Within HSE06 ΔSCF on r2SCAN geometries, an O atom (neighbours In at 2.07 Å (which has 7 O), In at 2.11 Å (5 O), In at 2.11 Å (5 O); 2.39 Å from the defect) at an O vacancy holding one H (charge -1; as H on metal; the missing O was bonded to 1 In, 2 Ga and 1 Zn; nearest metals Ga at 1.6 Å, Ga at 1.6 Å, Zn at 2.1 Å, In at 2.1 Å and In at 3.7 Å) in amorphous In-Ga-Zn-O (In:Ga:Zn = 2:1:1) (remark: not checked against measurements; a learned potential made the glass; it may ionize in a larger cell; metals trap two of the electrons, and in HSE06 such forms are almost never as stable as charge +1; without the cell's charged background, about 0.2 eV higher per unit of positive charge) is found to have an oxygen 1s core-level binding energy minus its mean value in the film without defects of -0.36 eV.

An O atom (bonded to 2 Al at 1.72 Å with an angle of 133°; 2.8 Å from the defect's centre; 2.1 Å into the amorphous Al2O3 from the interface) at an O vacancy with added N (charge -1; 1.8 Å into the amorphous Al2O3 from the interface) in a stack of all-amorphous Al2O3-on-InGaZnO4 stack was studied in r2SCAN ΔSCF on HSE06 geometries (remark: atoms' shifts narrowly missed their lab check; one small model of the interface), where its O 1s BE shift (reference: mean peak position inside the amorphous Al2O3, defect absent) equals -1.61 eV.

An O atom (bonded to Ru; one of 4 alike) of gaseous ruthenium tetroxide (RuO4) (isolated, in vacuum) was studied in all-electron r2SCAN ΔSCF on r2SCAN+rVV10 geometries (remark: its lab check passed, but lacked some of these elements), where its XPS chemical shift of O 1s vs. O bonded to 2 H in H2O(g) equals -0.62 eV.

An O atom (in a molecule with no bond to the surface; bonded to H and C; donating an H bond to N) of intact adsorbed iPrOH on a-Si3N4 with 4.3 NH2/nm² and 4.3 NH/nm² (surface coverage 0.86 nm⁻²) was studied in PBEsol ΔSCF on r2SCAN+rVV10 geometries (remark: not checked against measurements; one small patch, and a learned potential made the glass; the surface is metastable, as it has a lower form), where its O 1s CLS relative to the O bonded to H and C in gas-phase isopropanol (iPrOH) equals -2.35 eV.

An O atom (neighbours In at 2.09 Å (which has 5 O), In at 2.10 Å (5 O), In at 2.27 Å (6 O), In at 2.34 Å (5 O); 2.43 Å from the defect) at an O vacancy holding one H (charge -1; as H on metal; the missing O was bonded to 4 In; nearest metals In at 2.0 Å, In at 2.2 Å, In at 2.3 Å, In at 2.4 Å and Zn at 3.3 Å) in amorphous In-Zn oxide (In:Zn = 5:1) was studied in HSE06 ΔSCF on r2SCAN geometries (remark: not checked against measurements; a learned potential made the glass; it may ionize in a larger cell; metals trap two of the electrons, and in HSE06 such forms are almost never as stable as charge +1; without the cell's charged background, about 0.2 eV higher per unit of positive charge), where its oxygen 1s core-level binding energy minus its mean value in the film without defects equals 0.01 eV.

An O atom (bonded to Mo) of intact adsorbed MoO2Cl2 on a-Ta2O5 (4.7 OH/nm²) (surface coverage 0.79 nm⁻²) was studied in HSE06 ΔSCF on r2SCAN+rVV10 geometries (remark: not checked against measurements; one small patch, and a learned potential made the glass; the surface is metastable, as it has a lower form), where its chemical shift ΔE_b of the oxygen 1s binding energy relative to oxygen bonded to molybdenum in MoO2Cl2 vapour equals -2.14 eV.

Within HSE06 ΔSCF on r2SCAN geometries, an O atom (neighbours Zn at 1.92 Å (which has 3 O), Zn at 1.94 Å (4 O), Zn at 2.00 Å (4 O), In at 2.10 Å (5 O); 3.43 Å from the defect) at interstitial H (charge -1; as H on metal; nearest metals Zn at 1.6 Å, Zn at 1.9 Å, In at 2.0 Å, Zn at 2.2 Å and In at 3.4 Å) in amorphous In-Ga-Zn-O (In:Ga:Zn = 5:1:6) (remark: not checked against measurements; a learned potential made the glass; usually not the lowest form at this charge; without the cell's charged background, about 0.2 eV higher per unit of positive charge) is found to have an oxygen 1s core-level binding energy minus its mean value in the film without defects of 0.84 eV.

Within HSE06 ΔSCF on r2SCAN+rVV10 geometries, an O atom (bonded to C; one of 5 alike) of intact adsorbed Mo(CO)6 on clean (10-10)-oriented GaN surface (surface coverage 1.01 nm⁻²) (remark: not checked against measurements) is found to have a ΔE_B(O 1s) vs. O bonded to C in gas-phase molybdenum hexacarbonyl of -1.26 eV.

An O atom (in ClMoO2; bonded to Mo, and to Zr of the surface; O-Mo 1.78 Å, O-surface Zr 2.14 Å) of reacted MoO2Cl2 (split into ClMoO2 (on O and Zr) and Cl (on Zr)) on ZrO2(001) (monoclinic, clean surface) (surface coverage 0.93 nm⁻²) was studied in HSE06 ΔSCF on r2SCAN+rVV10 geometries (remark: not checked against measurements; the surface is metastable, as it has a lower form; other products may be lower), where its chemical shift ΔE_b of the oxygen 1s binding energy relative to oxygen bonded to molybdenum in MoO2Cl2 vapour equals -1.65 eV.

Within HSE06 ΔSCF, an O atom (bonded to 1 Zr at 1.91 Å and 1 Hf at 1.95 Å with an angle of 154°; 2.2 Å from the defect's centre; 0.8 Å into the orthorhombic Hf0.5Zr0.5O2 from the interface) at an O vacancy (charge +2; 3.0 Å into the orthorhombic Hf0.5Zr0.5O2 from the interface) in a stack of orthorhombic Hf0.5Zr0.5O2(100) on amorphous SiO2 (remark: atoms' shifts narrowly missed their lab check; one small model of the interface; the alloy is an ordered stand-in) is found to have an O 1s BE shift vs. the same atom without the defect of 0.42 eV.

An O atom (bonded to 2 Si at 1.68 to 1.75 Å and 1 Hf at 2.20 Å; 4.4 Å from the defect's centre; 1.9 Å into the amorphous SiO2 from the SiO2/HfO2 interface nearest the channel's upper face) at an O vacancy (charge +2; 0.6 Å into the amorphous SiO2 from the SiO2/HfO2 interface nearest the channel's upper face) in a stack of Si(110)/SiO2/HfO2 stack was studied in PBEsol ΔSCF on HSE06 geometries (remark: atoms' shifts narrowly missed their lab check; one small model of the interface; includes a wider rearrangement of the stack; a final state kept from drawing electrons into an empty level), where its O 1s BE shift vs. the same atom without the defect equals 2.58 eV, its initial-state component of the O 1s CLS vs. the same atom in the defect-free cell equals 2.34 eV and its contribution of final-state screening to the oxygen 1s XPS shift compared with the same atom without the defect equals 0.24 eV.

An O atom (neighbours Zn at 1.92 Å (which has 4 O), Zn at 2.00 Å (4 O), Ga at 2.04 Å (5 O), Ga at 2.05 Å (5 O); 3.74 Å from the defect) at interstitial H (charge -1; as H on metal; nearest metals Ga at 1.5 Å, Ga at 2.6 Å, Ga at 2.8 Å, Ga at 3.1 Å and Zn at 3.1 Å) in Ga-Zn-O in the amorphous phase (Ga:Zn at. ratio 2:1) was studied in r2SCAN ΔSCF (remark: not checked against measurements; a learned potential made the glass; usually not the lowest form at this charge; includes a lasting rearrangement of the glass; without the cell's charged background, about 0.2 eV higher per unit of positive charge), where its oxygen 1s core-level binding energy minus its mean value in the film without defects equals -0.25 eV.

Within LAK ΔSCF on r2SCAN geometries, an O atom (neighbours Ga at 1.83 Å (which has 4 O), Ga at 1.88 Å (4 O), Zn at 2.03 Å (4 O)) in amorphous In-Ga-Zn-O (In:Ga:Zn = 1:3:2) (undefected host, quenched structure no. 6) (remark: not checked against measurements; a learned potential made the glass) is found to have an oxygen 1s core-level binding energy minus its mean value in the film without defects of 0.17 eV.

An O atom (neighbours Ga at 1.82 Å (which has 4 O), Zn at 1.97 Å (4 O), In at 2.11 Å (5 O)) in amorphous In-Ga-Zn-O (In:Ga:Zn = 3:1:1) (undefected host, quenched structure no. 7) was studied in HSE06 ΔSCF on r2SCAN geometries (remark: not checked against measurements; a learned potential made the glass), where its oxygen 1s core-level binding energy minus its mean value in the film without defects equals 0.17 eV.

Within PBEsol ΔSCF on HSE06 geometries, an O atom (bonded to 1 Si at 1.66 Å and 1 P at 1.66 Å with an angle of 151°; bonded to the added P; 0.1 Å into the Si0.5Ge0.5 from the Si0.5Ge0.5/SiO2 interface at the channel's upper face) at a Si dangling bond (backed by one Ge, one O and one Si) with P in place of the Si (charge 0; 0.5 Å into the Si0.5Ge0.5 from the Si0.5Ge0.5/SiO2 interface at the channel's upper face) in a stack of HfO2/SiO2 on Si0.5Ge0.5(001) strained to Si (remark: atoms' shifts narrowly missed their lab check; one small model of the interface; the alloy is an ordered stand-in; includes this model's interface dipole) is found to have an O 1s BE shift vs. the mean BE inside defect-free a-SiO2 on the channel's top surface of -0.90 eV, an initial-state contribution to the O 1s core-level shift, referenced to the mean line in the defect-free amorphous SiO2 on the channel's upper face of 0.43 eV and a final-state part of the O 1s CLS referenced to the defect-free amorphous SiO2 mean line on the channel's upper face of -1.33 eV.

An O atom (neighbours In at 2.05 Å (which has 6 O), In at 2.12 Å (6 O), In at 2.17 Å (6 O), In at 2.65 Å (5 O); 2.75 Å from the defect) at an O vacancy (charge 0; the missing O was bonded to 2 In and 1 Ga; nearest metals In at 1.6 Å, Ga at 1.7 Å, In at 2.6 Å, In at 3.3 Å and In at 3.6 Å) in In-Ga-O in the amorphous phase (In:Ga at. ratio 2:1) was studied in LAK ΔSCF on r2SCAN geometries (remark: not checked against measurements; a learned potential made the glass), where its oxygen 1s core-level binding energy minus its mean value in the film without defects equals -0.24 eV.

An O atom (neighbours Ga at 1.80 Å (which has 4 O), In at 2.08 Å (5 O), In at 2.11 Å (6 O)) in amorphous In-Ga-Zn-O (In:Ga:Zn = 4:1:1) (undefected host, quenched structure no. 5) was studied in HSE06 ΔSCF on r2SCAN geometries (remark: not checked against measurements; a learned potential made the glass), where its oxygen 1s core-level binding energy minus its mean value in the film without defects equals 0.27 eV.

An O atom (bonded to 1 H at 0.98 Å, 1 Ga at 2.11 Å, 1 In at 2.24 Å and 1 Hf at 2.33 Å; bonded to the added H; 1.9 Å into the amorphous In3GaZn2O8 from the interface) at N on O's site with added H (charge +5; spin moment 1 μB; 1.8 Å into the amorphous In3GaZn2O8 from the interface) in a stack of all-amorphous HfO2-on-In3GaZn2O8 stack was studied in PBEsol ΔSCF on HSE06 geometries (remark: atoms' shifts narrowly missed their lab check; one small model of the interface; the mean of any spin-split line; includes a wider rearrangement of the stack; atoms move off their sites), where its O 1s BE shift vs. the same atom without the defect equals 2.23 eV.

Within HSE06 ΔSCF on r2SCAN geometries, an O atom (neighbours Zn at 1.94 Å (which has 3 O), Zn at 1.97 Å (3 O), Zn at 2.01 Å (4 O), Zn at 2.06 Å (4 O); 3.24 Å from the defect) at an O vacancy (charge 0; the missing O was bonded to 2 In and 2 Zn; nearest metals In at 1.3 Å, Zn at 2.1 Å, In at 2.4 Å, Zn at 3.1 Å and Zn at 3.1 Å) in amorphous In-Ga-Zn oxide (In:Ga:Zn = 2:1:3) (remark: not checked against measurements; a learned potential made the glass) is found to have an oxygen 1s core-level binding energy minus its mean value in the film without defects of 0.42 eV.

A hydroxyl's O at interstitial H (charge +1) in In-Zn-O in the amorphous phase (In:Zn at. ratio 1:2) was studied in LAK ΔSCF on r2SCAN geometries (remark: a learned potential made the glass; without the cell's charged background, about 0.2 eV higher per unit of positive charge; some sites aren't minima in HSE06; some sites include a lasting rearrangement of the glass), where its mean O 1s binding energy of the 6 sites bound to 3 Zn minus that of all O atoms in the defect-free film equals 1.66 eV.

Within HSE06 ΔSCF on HSE06+D3(BJ) geometries, an O atom (bonded to 4 Hf at 2.09 to 2.39 Å; 4.6 Å from the defect's centre; 5.1 Å into the amorphous HfO2 from the other interface) at an O vacancy (charge +2; 4.2 Å into the amorphous HfO2 from the interface) in a stack of a-HfO2/1L-MoS2 heterostructure (remark: atoms' shifts narrowly missed their lab check; one small model of the interface) is found to have an O 1s BE shift (reference: mean peak position inside the amorphous HfO2, defect absent) of 0.79 eV.

Within LAK ΔSCF on r2SCAN geometries, an O atom (neighbours Ga at 1.87 Å (which has 4 O), Ga at 2.00 Å (5 O), In at 2.11 Å (4 O), In at 2.56 Å (5 O)) in In-Ga-O in the amorphous phase (In:Ga at. ratio 1:1) (undefected host, quenched structure no. 5) (remark: not checked against measurements; a learned potential made the glass) is found to have an oxygen 1s core-level binding energy minus its mean value in the film without defects of 0.48 eV.

An O atom (of a hydroxyl; neighbours Zn at 2.08 Å (which has 4 O), Zn at 2.21 Å (3 O), Zn at 2.24 Å (5 O); H at 0.969 Å; 0.97 Å from the defect) at interstitial H (charge -1; as a hydroxyl; nearest metals Zn at 2.3 Å, Zn at 2.4 Å, Zn at 2.6 Å, Zn at 2.7 Å and Ga at 3.0 Å) in Ga-Zn-O in the amorphous phase (Ga:Zn at. ratio 1:2) was studied in LAK ΔSCF on r2SCAN geometries (remark: a learned potential made the glass; metals trap two of the electrons, and in HSE06 such forms are almost never as stable as charge +1; includes a lasting rearrangement of the glass; without the cell's charged background, about 0.2 eV higher per unit of positive charge), where its oxygen 1s core-level binding energy minus its mean value in the film without defects equals 0.75 eV.

Within HSE06 ΔSCF on r2SCAN geometries, an O atom (neighbours In at 2.07 Å (which has 5 O), In at 2.21 Å (6 O), In at 2.26 Å (6 O), In at 2.51 Å (5 O); 2.67 Å from the defect) at an O vacancy (charge 0; the missing O was bonded to 4 In; nearest metals In at 1.4 Å, In at 2.0 Å, In at 2.4 Å, In at 2.5 Å and Zn at 3.3 Å) in In-Zn-O in the amorphous phase (In:Zn at. ratio 1:1) (remark: not checked against measurements; a learned potential made the glass) is found to have an oxygen 1s core-level binding energy minus its mean value in the film without defects of -0.22 eV.